Computed values

Within HSE06 hybrid DFT, cesium copper bromide (CsCuBr₂) (C2/c) is found to have a calculated band-gap energy of 3.68 eV.